First-principles data

Calculations on the reaction Hf(NMe2)4 → Hf(NMe2)3* + NMe2* (Hf(NMe2)4 = tetrakis(dimethylamido)hafnium) at a full inhibitor layer of CF3COOH (bound by CF3COOH → C2O2F3* + ½ H2; 6.3 per nm²) on bare (0001) face of ruthenium (lateral cell area: 1.57 nm²) with rev-vdW-DF2//r2SCAN+rVV10 (remark: not checked against measurements; from a constrained structure, not a true saddle; its electronic state is in doubt; the adsorbed precursor is ionized, so this holds only at about one per cell; the inhibitors move aside, over an unknown barrier) yield an activation barrier (from the adsorbed state) of 6.67 eV. Calculations on a Zn atom (neighbours O at 1.89, 1.95, 1.99 and 2.10 Å; nearest metal In at 2.98 Å; 3.66 Å from the defect) at an O vacancy holding two H (charge +1; as two H on metals; the missing O was bonded to 2 In and 1 Ga; nearest metals Ga at 1.7 Å, In at 2.0 Å, In at 2.4 Å, Ga at 3.3 Å and Zn at 3.9 Å) in amorphous InGaZnO4 with a low mass density of 4.75 g cm⁻³ with LAK on r2SCAN geometries (remark: a learned potential made the glass; the structure isn't a minimum in HSE06; the isotropic part lacks core polarization; this form is never the stable one in HSE06) yield an isotropic ⁶⁷Zn hyperfine coupling of -1.5 MHz, a principal ⁶⁷Zn hyperfine value (smallest in size) of 0.7 MHz, a principal ⁶⁷Zn hyperfine value (middle in size) of -2.4 MHz and a principal ⁶⁷Zn hyperfine value (largest in size) of -2.9 MHz. Calculations on a Zn atom (bonded to 5 O at 1.96 to 2.46 Å) in amorphous In-Ga-Zn oxide (In:Ga:Zn = 2:1:2) (defect-free, quenched sample 3) with r2SCAN (remark: such values missed their lab check; a learned potential made the glass) yield a quadrupole coupling C_Q of ⁶⁷Zn of 17.6 MHz and a field-gradient asymmetry η of 0.70. Calculations on the gas-phase reaction HfCl(OMe)3 → Hf(OMe)3 + Cl with ωB97M(2)//PBE0-D3(BJ) (remark: not checked against measurements) yield a bond dissociation enthalpy at 298 K of 517.6 kJ/mol. Calculations on adsorbed Mo(NH2)(HI) on β-phase Mo2N(001) with a mixed Mo–N termination with optB88-vdW//rev-vdW-DF2 (remark: the same calculation in rev-vdW-DF2 missed its lab check) yield a formation energy (against Mo(s), HI(g), NH3(g) and H2(g)) of -0.63 eV. With PBEsol on HSE06 geometries, we obtain for Al on N's site in wurtzite AlN in P63mc (charge -1, spin 1/2, about Cs symmetry, nucleus: N with 4 Al at 1.85 to 1.93 Å, 3.33 Å from the atom with the most spin, mean of 2 alike) (remark: the sign means little, as η is near 1) a quadrupole coupling eQVzz/h of ¹⁴N of -0.46 MHz. Calculations on Mg-substituted wurtzite ZnO (33.3% cation-site substitution) ((0001) thin film under +2% biaxial strain, one quasirandom Zn32Mg16O48 supercell) with r2SCAN (remark: not checked against measurements) yield a lattice constant a of 3.312 Å and a lattice constant c of 5.053 Å. With optB88-vdW//rev-vdW-DF2, we obtain for surface decomposition of C2H2* to CHC* + H* on the Al termination of θ-CuAl2(001) (remark: not checked against measurements; the surface itself rearranges) a reaction energy (each species adsorbed separately) of 0.78 eV. With ωB97M-V//r2SCAN+rVV10, we obtain for CoCp2 adsorbed on hydroxylated monoclinic HfO2(-111), with 2.3 terminal OH, 2.3 bridging OH and 2.3 H2O per nm² (associative (non-dissociative) adsorption at 0.76 nm⁻²) (remark: not checked against measurements) an adsorption energy (negative if bound) of -0.81 eV. Calculations on PF3 adsorbed on Si-terminated CoSi2(111) with detailed balance with unit sticking on RPBE//rev-vdW-DF2 (remark: the same calculation in rev-vdW-DF2 missed its lab check on binding energies) yield a log10 of the desorption rate constant in s⁻¹ (200 °C) of 11.0, a log10 of the desorption rate constant in s⁻¹ (300 °C) of 12.0 and a log10 of the desorption rate constant in s⁻¹ (400 °C) of 12.7. With r2SCAN on r2SCAN+rVV10 geometries, we obtain for the reaction P=O + HF → P(F)-OH of one molecule with one P=O bond in borophosphosilicate glass with three B and two P to 14 Si (modelled as Si28B6P4O75) (at one 1.45 Å bond picked as typical, with the attacked P bonded to O at 1.45, O at 1.57, O at 1.57 and O at 1.58 Å, and the double bond's O to P at 1.45 Å, the 1st of 2 such) (remark: barely checked against measurements; the glass is a bond-switching model; probably about 0.2 eV too low, to judge by coupled cluster on molecules) a transition-state energy (relative to the free gas and the empty glass) of 0.43 eV and an activation barrier (from the molecule's lowest state beside the bond) of 0.99 eV. With RPBE, we obtain for diffusion of the interstitial H along the Σ3 (112)[1-10] symmetric tilt grain boundary in rock-salt TiN (remark: not checked against measurements) a migration barrier (along [1-10]) of 1.34 eV, a migration barrier (along [11-1]) of 1.93 eV, a migration barrier in the easiest direction minus the bulk's of 1.15 eV and a migration barrier in the easiest direction minus the bulk's, plus the segregation energy of -1.40 eV. Calculations on monoclinic (P21/c) HfO2 with In on 6.25% of the cation sites and Nb on 6.25% of the cation sites (stress-free, one quasi-random Hf28In2Nb2O64 cell) with r2SCAN+rVV10 yield a mean Born effective charge of In of 3.67 e, a mean Born effective charge of Hf of 5.16 e, a mean Born effective charge of Nb of 6.19 e and a mean Born effective charge of O of -2.57 e. Calculations on the reaction [C2H5O]* + HfCl4 → Cl* + [C2H5O]HfCl3 at a full inhibitor layer of ethanol (bound by EtOH → C2H5O* + ½ H2; 5.9 per nm²) on bare Mo(110) (1.54 nm² cell) with r2SCAN+rVV10 yield a Bader charge of the reacting Mo atom at the transition state of 0.32 e, a Bader charge of the reacting O atom at the transition state of -1.21 e, a Bader charge of the reacting Hf atom at the transition state of 2.47 e and a Bader charge of the reacting Cl atom at the transition state of -0.71 e. Calculations on a Ga atom (bonded to 4 O at 1.85 to 1.89 Å) in amorphous InGaZnO_x (In/Ga/Zn molar ratio 2/2/1) (undefected host, quenched structure no. 2) with r2SCAN with semicore states (remark: such values missed their lab check; a learned potential made the glass) yield a quadrupole coupling C_Q of ⁷¹Ga of -17.3 MHz. Calculations on acetone adsorbed on bare C54-TiSi2(001) (associative (non-dissociative) adsorption at 0.64 nm⁻²) with r2SCAN+rVV10 (remark: the thin slab distorts; the surface is metastable, as it has a lower form) yield a deformation energy of the surface of 0.25 eV, a deformation energy of the adsorbate of 2.98 eV, an interaction energy of the deformed adsorbate and surface of -5.44 eV and a nonlocal dispersion term of the adsorption energy of -0.37 eV. With r2SCAN+rVV10, we obtain for polar orthorhombic HfO2 containing Zr on 25% of the cation sites in a planar arrangement, adjacent cation planes normal to the b axis being filled in turn (zero stress, Hf24Zr8O64 supercell, single domain, axis 1 ∥ long axis, axis 3 ∥ P (fluorite reference)) (remark: not checked against measurements) an elastic constant C11 of 405 GPa, an elastic constant C22 of 412 GPa, an elastic constant C33 of 399 GPa, an elastic constant C23 of 133 GPa, an elastic constant C13 of 118 GPa and an elastic constant C12 of 157 GPa. With ωB97M-V//r2SCAN+rVV10, we obtain for EtSH adsorbed on fluorinated α-Al2O3(0001), with 15.3 bridging F per nm² (coverage 0.73 per nm², intact) (remark: not checked against measurements) an adsorption energy (negative if bound) of -0.30 eV. With r2SCAN with semicore states, we obtain for an In atom (bonded to 6 O at 2.12 to 2.44 Å) in amorphous InGaZnO_x (In/Ga/Zn molar ratio 4/1/1) (undefected host, quenched structure no. 4) (remark: such values missed their lab check, which had only other elements; a learned potential made the glass) a quadrupole coupling C_Q of ¹¹⁵In of 301 MHz. With r2SCAN, we obtain for an O vacancy near the SiO2/strained-Si0.5Ge0.5(001) interface, strain set by Si (interface 2, 5.6 Å into a-SiO2, site CN = 2 (Si), εF at VBM of Si0.5Ge0.5, μ set by the O2 molecule) (remark: one site in one model; not checked against measurements) a formation energy (charge 0) of 5.86 eV. With B2GP-PLYP-D3(BJ)//ωB97X-D3(BJ), we obtain for the gas-phase dissociation ZnEt(OSiH3) → Zn(OSiH3) + C2H5 (remark: not checked against measurements) a bond dissociation energy at 0 K of 2.95 eV. With r2SCAN+rVV10//rev-vdW-DF2, we obtain for the decomposition of adsorbed COH to adsorbed CO and adsorbed H on the nitrogen-terminated (10-11) face of ε-TaN (remark: not checked against measurements) a reaction energy (each species adsorbed separately) of -1.15 eV. Calculations on the gas-phase dissociation SiMe2(NHtBu) → SiMe2 + NHtBu with PBE0-D3(BJ)//ωB97X-D3(BJ) (remark: not checked against measurements) yield a bond dissociation energy at 0 K of 3.26 eV. With r2SCAN, we obtain for Ga-substituted wurtzite Al0.67Sc0.33N (25% cation-site substitution) (zero stress, single Al20Sc16Ga12N48 SQS, monodomain state) (remark: the same calculation in r2SCAN+rVV10 missed its lab check) a piezoelectric constant d33 of 16.3 pm/V, a piezoelectric constant d31 of -6.1 pm/V, a piezoelectric constant d15 of -2.7 pm/V and a piezoelectric constant d33,f of a clamped film (along c) of 9.38 pm/V. With ωB97X-D3(BJ), we obtain for gaseous Ta(NtBu)Br2 (name: dibromo(tert-butylimido)tantalum) a zero-point energy of 3.504 eV. Calculations on orthorhombic LuZn2 in Imma (r2SCAN-relaxed structure, a < b < c) with PBEsol + Boltzmann transport with a constant mean free path (remark: not checked against measurements) yield a transverse orbital magnetoresistance Δρ/ρ (averaged over three axes, with field times mean free path at 100 T nm) of 1.4 %, a transverse orbital magnetoresistance Δρ/ρ (averaged over three axes, with field times mean free path at 1000 T nm) of 31 %, a longitudinal orbital magnetoresistance Δρ/ρ (averaged over three axes, with field times mean free path at 100 T nm) of 0.58 % and a longitudinal orbital magnetoresistance Δρ/ρ (averaged over three axes, with field times mean free path at 1000 T nm) of 12 %. With PBEsol, we obtain for the band of the bend of CH bonded to two C and Ru (mixed with the C-C stretch of CH bonded to two C and Ru; the 3rd highest in wavenumber of 5 such; 2 modes per cell) at the reacting site after the step O-H* + RuCp2 → O-Ru(C5H5)* + CpH on α-cristobalite SiO2(101) surface with 4.9 single silanol groups per nm² (lateral cell size 1.6 nm²) (remark: not checked against measurements; the product may have lower forms) an infrared intensity (per cell, field normal to the surface) of 2.7 km/mol. With scalar-relativistic MP2, we obtain for an isolated Co⁰–Pd⁰ atom pair (unrestricted formalism, lowest electronic state obtained) (remark: unlike r2SCAN's) a net number of unpaired spins (1.4 Å apart) of 1. With r2SCAN+rVV10, we obtain for B3 (zinc blende) Al0.75Sc0.25N containing 18.8 at.% substitutional Mg (cation-site basis) and 6.25% compensating V_N (N-site basis) (0 GPa, Al27Sc12Mg9N45 quasirandom supercell, single configuration) an effective coordination number of N of 3.7 and a mean bond length of N of 1.947 Å. With rev-vdW-DF2 on r2SCAN+rVV10 geometries, we obtain for the reaction Si-F + HBr → Si-Br + HF of one molecule with one Si-F bond in fluorosilicate glass (SiOF) with 7 atomic percent fluorine (model composition Si36F8O68) (attack at a single representative 1.58 Å bond, on a four-coordinate Si with F at 1.58 Å and O at 1.60, 1.60 and 1.63 Å, departing F bound to 1 Si) (remark: barely checked against measurements; the glass is a bond-switching model; probably about 0.2 eV too low, to judge by coupled cluster on molecules) a transition-state energy (relative to the free gas and the empty glass) of 1.58 eV and an activation barrier (from the molecule's lowest state beside the bond) of 1.67 eV. With r2SCAN+rVV10, we obtain for isopropanol adsorbed on bare (111) face of copper (lateral cell area: 0.88 nm²) a shortest distance from the molecule's O to the surface's Cu of 2.18 Å and a net Bader charge of the adsorbed molecule of 0.00 e. Calculations on the Cu adatom on Al-terminated C2/m CuAl(11-1) (top atoms shifted to the lowest form found in the cut's own cell, cell with β = 125°) with r2SCAN (remark: not checked against measurements; another, rearranged cut of this plane is lower; this form of the face wouldn't be stable in equilibrium) yield an effective formation energy (against the bulk, stoichiometric crystal at 300 °C) of 0.40 eV.